Computed values

a free pair of neutral krypton and iodine atoms (lowest electronic state found, positive if the I end is positive) was studied in scalar-relativistic r2SCAN, where its net electric dipole at a pair distance of 3.5 Å equals -0.59 D.
Within PBE0-D3(BJ), the gas-phase reaction TaCl4(OSiMe3) → TaCl4 + OSiMe3 is found to have a Ta-O bond length to the leaving ligand in the reactant of 1.808 Å, a total Wiberg-Mayer bond order to the leaving ligand of 1.24, a relaxed force constant of the breaking bond of 518 N/m, a Q_Bader(L), L = leaving ligand, reactant geometry of -0.44 e and a non-ZPE-corrected dissociation energy to fragments in their unrelaxed geometries of 574 kJ mol⁻¹.
Within r2SCAN, a Ga atom (bonded to 4 O; 3.52 Å from the defect) at interstitial H (charge -1; as a hydroxyl; nearest metals Ga at 2.6 Å, Ga at 2.6 Å, Ga at 2.8 Å, Ga at 2.9 Å and Ga at 3.1 Å) in amorphous Ga₂O₃ (remark: such values missed their lab check; a learned potential made the glass; metals trap two of the electrons, and in HSE06 such forms are almost never as stable as charge +1; includes a lasting rearrangement of the glass) is found to have a ⁷¹Ga NMR quadrupolar coupling parameter C_Q of -8.5 MHz and an electric field gradient asymmetry parameter of 0.73.
Within r2SCAN+rVV10//rev-vdW-DF2, SiBr₂Cl₂(a) → SiBr₂Cl(a) + Cl(a) on the Si-terminated (10-12) face of TaSi₂ (remark: the same calculation in rev-vdW-DF2 missed its lab check) is found to have a reaction barrier measured from the adsorbed reactant of 0.73 eV and a transition-state energy relative to the gas-phase reactant of 0.25 eV.
Within r2SCAN+rVV10, the etch step *AlF2 + HF(g) → *AlF2-F + H (on 1 O) (HF splitting its H-F bond) on amorphous Al2O3 with 7.2 F per nm² (at a site with one Al that starts bonded to F at 1.65, F at 1.72, O at 1.79 and O at 1.82 Å, 1.11 nm² cell) (remark: one patch of a glass that a learned potential made; one site of one small amorphous model; the surface is metastable, as it has a lower form) is found to have a Al-F distance at the transition state (a bond that the reaction forms) of 1.92 Å, a fluorine–hydrogen separation in the transition state for the bond that breaks of 1.07 Å and a TS imaginary frequency (lower bound) of 295 cm^-1.
Within ωB97M-V/SMD//B3LYP-D4, the intermediate in the aqueous cleavage of the Hf-O bond of Hf(OH)3-OHf(OH)3 (a cluster model of HfO2) by Cl⁻ (3 further explicit waters, etchant at 1 mol/L, a path on which the metal first binds the new group; at this point: with the bond whole and a new group other than water on the metal) is found to have a Hf-O WBO (bond to leaving group) of 0.47, an IAO partial charge of the central Hf of 1.61 e, an IAO partial charge of the leaving oxygen atom of -0.82 e and a Wiberg index of the Hf–Cl bond just formed of 0.59.
Within HISS, O vacancy near the amorphous SiO₂/amorphous InGaZnO₄ interface (model 2) (4.2 Å into the amorphous InGaZnO4 from interface 1, at a site bonded to 3 Ga, Fermi level at the VBM of amorphous InGaZnO4, against O2 molecules) (remark: one site in one model; includes a wider rearrangement of the stack; not converged with the cell's size; a lower structure may be missing; not checked against measurements) is found to have an E_f (q = +2) of -1.95 eV.
the aqueous conversion of [Ce(SO4)2(H2O)6]⁻ (tricapped trigonal prismatic, doublet, ligand bound by 3 sulfuryl O) to [Ce(SO4)2(H2O)5]⁻ (capped square antiprismatic, doublet, ligand bound by 4 sulfuryl O) (balanced by liquid water; ligand, in any protonation state: sulfate) was studied in r2SCAN-D4/SMD//B3LYP-D4 with no outer waters (remark: not checked against measurements; Ce's f orbital was held fixed, which can move it by several kJ/mol), where its standard-state Gibbs free energy change (25 °C) equals -2.2 kJ mol⁻¹.
Within scalar-relativistic r2SCAN, a free pair of neutral hafnium and bismuth atoms (lowest electronic state found, relative to the separate atoms) (remark: not checked against measurements) is found to have a potential energy of interaction with the atoms 1 Å apart of 347.0 eV and a potential energy of interaction with the atoms 1.1 Å apart of 224.2 eV.
Within r2SCAN+rVV10, the reaction O-H* + Ru(tmm)(CO)3 → O-Ru(CO)3(tmm·H)* (Ru(tmm)(CO)3 = tricarbonyl(trimethylenemethane)ruthenium) at a full inhibitor layer of (3-aminopropyl)triethoxysilane (bound by APTES + H* → SiC7H18NO2* + C2H6O; 1.4 per nm²) on amorphous SiO2 with 4.1 OH per nm² (1.45 nm² cell) (remark: not checked against measurements; one patch of a glass that a learned potential made; the slab has a lower form) is found to have an adsorbed-product state energy with respect to the isolated reactants of 0.27 eV.
Within HSE06, Pd on Si's site next to interstitial H in diamond cubic Si (Fd-3m) (charge 0, spin 1/2, about C1 symmetry, nucleus: Si with 4 Si at 2.35 to 2.37 Å, 5.89 Å from the atom with the most spin) is found to have a spin density integrated over the atom's Voronoi cell of 0.027 electrons, a l = 0 projected spin population in the atom's PAW sphere of 0.002 electrons, a PAW-sphere p spin population of the atom of 0.010 electrons and a d-projected spin magnetization within the atom's PAW sphere of 0.001 electrons.
the gas-phase ligand exchange NbF5 + BCl3 → NbClF4 + BCl2F was studied in transition-state theory with Eckart tunneling on CCSD(T)//ωB97X-D3(BJ) (remark: not checked against measurements; overstated, as the saddle lies below the reactants; its basis overbinds saddles with such heavy atoms, so the barrier is probably too low), where its log10 of the high-pressure-limit rate constant (cm³ molecule⁻¹ s⁻¹) at 100 °C equals -14.2, its log10 of the high-pressure-limit rate constant (cm³ molecule⁻¹ s⁻¹) at 200 °C equals -14.2, its log10 of the high-pressure-limit rate constant (cm³ molecule⁻¹ s⁻¹) at 300 °C equals -14.2 and its log10 of the high-pressure-limit rate constant (cm³ molecule⁻¹ s⁻¹) at 400 °C equals -14.2.
Within HSE06, Ru_Ga in GaAl₇N₈ (No. 8) (an ordered alloy, with the pure elements as reservoirs) (remark: a hybrid suits this metal reservoir poorly; not checked against measurements) is found to have a formation energy at the VBM for charge state -2 of 12.15 eV.
the TS of the ligand exchange TaBr₅(g) + Si₂H₆(g) → TaHBr₄(g) + SiH₃SiH₂Br(g) (singlet path) was studied in ωB97X-D3(BJ), where its imag. freq. (abs. value) equals 145 cm^-1, its length of the extra tantalum-silicon bond connecting the two reaction partners equals 3.28 Å, its Mayer bond order of the additional Ta–Si bond between the two reactants equals 0.17 and its sum of Hirshfeld atomic charges Σq over the fragment from reactant 1 equals 0.04 e.
P42/mnm SnO₂ with [Ta_Sn] = 1.7×10²¹ cm⁻³ (6.25% of Sn sites) (periodic array of neutral dopants, at the undoped r2SCAN lattice, no spin-orbit coupling) was studied in TASK on r2SCAN geometries (remark: the same calculation in HSE06 missed its lab check; the band is ill-defined, so it's taken as rigid; the Fermi level is uncertain; dopant states pin the Fermi level, so the carrier count is an estimate), where its height of the Fermi level above the valence band top equals 4.098 eV and its increase in the optical gap ΔEg,opt equals 1.646 eV.
Within rev-vdW-DF2//r2SCAN+rVV10, the reaction N-H* + Mo(NtBu)2(NMe2)2 → N-Mo(NtBu)2(NMe2)* + HNMe2 (Mo(NtBu)2(NMe2)2 = bis(tert-butylimido)bis(dimethylamido)molybdenum) at a full inhibitor layer of acetylacetone (enol) (bound by Hacac + NH2* → C5H7O2* + NH3; 3.4 per nm²) on amorphous Si₃N₄ with surface densities of 4.3 NH₂ and 4.3 NH per nm² (1.16 nm² cell) (remark: not checked against measurements; crowded by its periodic images; from a constrained structure, not a true saddle; its edge-sharing tetrahedra may be unusually reactive; one patch of a glass that a learned potential made; the slab has a lower form) is found to have a reaction barrier from the adsorbed state of 7.59 eV.
An In atom (bonded to 5 O; 3.75 Å from the defect) at interstitial H (charge -1; as a hydroxyl; nearest metals Zn at 2.3 Å, In at 2.6 Å, Ga at 2.7 Å, In at 2.8 Å and Ga at 2.8 Å) in amorphous oxide with a metal composition of In:Ga:Zn = 1:1:4 was studied in HSE06 on r2SCAN geometries (remark: such values missed their lab check, which had only other elements; a learned potential made the glass; it may ionize in a larger cell; metals trap two of the electrons, and in HSE06 such forms are almost never as stable as charge +1), where its ¹¹⁵In quadrupole coupling C_Q (eQV_zz/h) equals -238 MHz.
The reaction NH2(surface) + HBr(g) → Br(surface) + NH3(g) on AlN (0001) face bearing NH₃ on one in four first-layer Al atoms and NH₂ on all the others, once Br has displaced 6.0 NH₂/nm² (1.00 nm² cell) was studied in HSE06//r2SCAN+rVV10 (remark: not checked against measurements; a rebuilt layer, which a real surface needn't reach; the polar slab has an unscreened field), where its integral reaction energy at this coverage, averaged from zero coverage equals -0.68 eV and its average ΔE of reaction over the coverage range from 3.0 per nm² to the present coverage equals -0.43 eV.
Within ωB97M-V//ωB97X-D3(BJ), the gas-phase dissociation Si2Me6 → SiMe3 + SiMe3 (remark: not checked against measurements) is found to have a dissociation energy at 0 K of 3.49 eV.
Within transition-state theory on r2SCAN+rVV10, an isolated Cu adatom on Cu(111) with 0.25 ML of Ga substituted into the surface layer (remark: not checked against measurements; the added element's arrangement is assumed) is found to have a per-path rate constant for hopping in the lowest-barrier direction at 25 °C of 2.6e+09 s⁻¹, a per-path rate constant for hopping in the lowest-barrier direction at 100 °C of 9.5e+09 s⁻¹ and a per-path rate constant for hopping in the lowest-barrier direction at 250 °C of 4.3e+10 s⁻¹.
An O atom (bonded to 3 In and 1 Zn; 3.33 Å from the defect) at an O vacancy (charge 0; the missing O was bonded to 4 In; nearest metals In at 1.7 Å, In at 1.9 Å, In at 2.4 Å, In at 2.7 Å and In at 3.5 Å) in amorphous In-Ga-Zn oxide (In:Ga:Zn = 4:1:1) was studied in LAK on r2SCAN geometries (remark: such values missed their lab check; a learned potential made the glass; the sign means little, as η is near 1), where its nuclear quadrupole coupling constant C_Q of ¹⁷O equals -1.25 MHz.
the gas-phase reaction Ni(tmeda)Cl2 → Ni(tmeda)Cl + Cl (tmeda: tetramethylethylenediamine) was studied in rev-vdW-DF2//PBE0-D3(BJ) (remark: not checked against measurements), where its reaction enthalpy at 298 K equals 311.7 kJ mol⁻¹.
an adlayer of CH3O on Rh(111) (1.01 nm² cell) was studied in optB88-vdW//rev-vdW-DF2, where its mean energy of formation per adspecies at a surface density of 7.9 nm⁻², relative to CH₄(g), H₂O(g) and H₂(g) equals 0.95 eV, its mean energy of formation per adspecies at a surface density of 8.9 nm⁻², relative to CH₄(g), H₂O(g) and H₂(g) equals 1.08 eV and its mean energy of formation per adspecies at a surface density of 9.9 nm⁻², relative to CH₄(g), H₂O(g) and H₂(g) equals 1.29 eV.
an isolated Cl adatom on the bare TiN(100) surface was studied in RPBE (remark: not checked against measurements; the program warned about an electronic state), where its adsorption energy referenced to the isolated gas-phase atom (negative if bound) equals -3.591 eV.